Calculated properties

Ca5MgTe4S2 (space group C2/m) | PBE0 (remark: doubtful: it includes the strain energy of another functional's geometry) | energy of mixing from Ca5MgS6 and Ca5MgTe6 in the C2/m structure 50.59 meV/atom